{"formula": "IrLaSi₃(100) slab", "sg": "I4mm", "case": "film thickness 8.6 Å", "xc": "GGA-PBE", "mean distance to the nearest neighbour [Å]": 2.533, "distance between the film's outermost nuclei [Å]": 6.505, "shortest distance between two atoms [Å]": 2.321}
{"formula": "β-MoSi2", "sg": "P6222", "case": "(0001) surface, 8.8 Å film", "xc": "GGA-PBE", "mean distance to the nearest neighbour [Å]": 2.502, "distance between the film's outermost nuclei [Å]": 6.689, "shortest distance between two atoms [Å]": 2.453}
{"formula": "MoCo2B4", "sg": "Immm", "case": "(001) surface, 18.5 Å film", "xc": "r²SCAN", "mean distance to the nearest neighbour [Å]": 1.926, "distance between the film's outermost nuclei [Å]": 16.78, "shortest distance between two atoms [Å]": 1.784}
{"formula": "TiZrN(100) slab", "sg": "Pmn2₁", "case": "film thickness 7.8 Å", "xc": "DFT-LDA", "mean distance to the nearest neighbour [Å]": 2.036, "distance between the film's outermost nuclei [Å]": 6.220, "shortest distance between two atoms [Å]": 1.921}
{"formula": "alpha-stannous oxide", "case": "2D slab, thickness of 4 layers", "xc": "r²SCAN+D3(BJ)", "mean distance to the nearest neighbour [Å]": 2.222, "height between the outermost atoms [Å]": 16.84, "mean spacing of the layers [Å]": 4.835}
{"formula": "Ni₂GeSi(110) slab", "sg": "Pmm2", "case": "film thickness 11.4 Å", "xc": "GGA-PBE", "mean distance to the nearest neighbour [Å]": 2.354, "distance between the film's outermost nuclei [Å]": 9.508, "shortest distance between two atoms [Å]": 2.293}
{"formula": "NbSiAs(100) slab", "sg": "P4/nmm", "case": "film thickness 10.4 Å", "xc": "GGA-PBEsol", "mean distance to the nearest neighbour [Å]": 2.565, "distance between the film's outermost nuclei [Å]": 8.704, "shortest distance between two atoms [Å]": 2.434}
{"formula": "Nb₃CN₂(001) slab", "sg": "Immm", "case": "film thickness 14.1 Å", "xc": "GGA-PBEsol", "mean distance to the nearest neighbour [Å]": 2.139, "distance between the film's outermost nuclei [Å]": 12.44, "shortest distance between two atoms [Å]": 2.052}
{"formula": "Nb2VCN2", "sg": "I4/mmm", "case": "(001) surface, 20.0 Å film", "xc": "GGA-PBE", "mean distance to the nearest neighbour [Å]": 2.089, "distance between the film's outermost nuclei [Å]": 17.79, "shortest distance between two atoms [Å]": 1.977}
{"formula": "B2 iron rhodium(110) slab", "sg": "Pm-3m", "case": "film thickness 8.5 Å", "xc": "GGA-PBE", "mean distance to the nearest neighbour [Å]": 2.560, "distance between the film's outermost nuclei [Å]": 6.475, "shortest distance between two atoms [Å]": 2.513}
{"formula": "Y₂ClF(11-20) slab", "sg": "R3m", "case": "film thickness 5.5 Å", "xc": "GGA-PBE", "mean distance to the nearest neighbour [Å]": 2.433, "distance between the film's outermost nuclei [Å]": 4.032, "shortest distance between two atoms [Å]": 2.133}
{"formula": "hexagonal zinc(II) sulfide(10-10) slab", "case": "film thickness 16.2 Å", "xc": "DFT-LDA", "mean distance to the nearest neighbour [Å]": 2.256, "distance between the film's outermost nuclei [Å]": 14.32, "shortest distance between two atoms [Å]": 2.171}
{"formula": "InBP₂(11-20) slab", "sg": "R3m", "case": "film thickness 5.5 Å", "xc": "GGA-PBE", "mean distance to the nearest neighbour [Å]": 2.088, "distance between the film's outermost nuclei [Å]": 4.371, "shortest distance between two atoms [Å]": 1.912}
{"formula": "molybdenum sulfoselenide (MoSeS)", "case": "2D slab", "xc": "DFT-LDA", "mean distance to the nearest neighbour [Å]": 2.414, "height between the outermost atoms [Å]": 3.406, "lattice constant a [Å]": 3.177, "lattice constant b [Å]": 5.491, "mean distance from S to its 3 nearest neighbours [Å]": 2.372, "mean distance from Se to its 3 nearest neighbours [Å]": 2.502}
{"formula": "NaNO2", "sg": "Imm2", "case": "(010) surface, 13.6 Å film", "xc": "r²SCAN", "mean distance to the nearest neighbour [Å]": 1.540, "distance between the film's outermost nuclei [Å]": 12.89, "shortest distance between two atoms [Å]": 1.242}
{"formula": "CuPt-ordered GaInSb₂(11-20) slab", "case": "film thickness 4.5 Å", "xc": "GGA-PBEsol", "mean distance to the nearest neighbour [Å]": 2.656, "distance between the film's outermost nuclei [Å]": 3.031, "shortest distance between two atoms [Å]": 2.606}
{"formula": "BiTaS2Se2", "sg": "Cm", "case": "sheet, 1 layer", "xc": "PBE+D3(BJ)", "mean distance to the nearest neighbour [Å]": 2.552, "height between the outermost atoms [Å]": 3.578, "lattice constant a [Å]": 3.529, "lattice constant b [Å]": 6.670}
{"formula": "orthorhombic platinum monosilicide(010) slab", "sg": "Pnma", "case": "film thickness 7.2 Å", "xc": "GGA-PBEsol", "mean distance to the nearest neighbour [Å]": 2.372, "distance between the film's outermost nuclei [Å]": 5.363, "shortest distance between two atoms [Å]": 2.346}
{"formula": "strontium iron arsenide (SrFe₂As₂)", "sg": "I4/mmm", "case": "(101) surface plane, film thickness 3.8 Å", "xc": "GGA-PBE", "mean distance to the nearest neighbour [Å]": 2.529, "distance between the film's outermost nuclei [Å]": 3.432, "shortest distance between two atoms [Å]": 2.308}
{"formula": "Mo₄S₆TeSe", "case": "2D slab", "xc": "GGA-PBEsol", "mean distance to the nearest neighbour [Å]": 2.424, "height between the outermost atoms [Å]": 3.507, "lattice constant a [Å]": 6.389, "lattice constant b [Å]": 11.04, "mean distance from Se to its 3 nearest neighbours [Å]": 2.515, "mean distance from Te to its 3 nearest neighbours [Å]": 2.702}
{"formula": "theta-Al2O3", "sg": "C2/m", "case": "(001) surface, 5.5 Å film", "xc": "GGA-PBEsol", "mean distance to the nearest neighbour [Å]": 1.759, "distance between the film's outermost nuclei [Å]": 4.304, "shortest distance between two atoms [Å]": 1.724}
{"formula": "monoclinic gallia(100) slab", "case": "film thickness 6.1 Å", "xc": "GGA-PBE", "mean distance to the nearest neighbour [Å]": 1.888, "distance between the film's outermost nuclei [Å]": 4.157, "shortest distance between two atoms [Å]": 1.872}
{"formula": "nickel disilicide (NiSi₂)", "case": "thin film exposing the (111) face, t ≈ 12 Å, outermost Si atoms replaced with Ti", "xc": "GGA-PBEsol", "mean distance to the nearest neighbour [Å]": 2.318, "height between the outermost atoms [Å]": 11.14, "distance from a replaced site to the nearest atom of the rest of the film [Å]": 2.388}
{"formula": "hafnium titanate (HfTiO₄)", "sg": "I4₁md", "case": "(110) surface plane, film thickness 7.1 Å", "xc": "GGA-PBEsol", "mean distance to the nearest neighbour [Å]": 1.911, "distance between the film's outermost nuclei [Å]": 6.651, "shortest distance between two atoms [Å]": 1.804}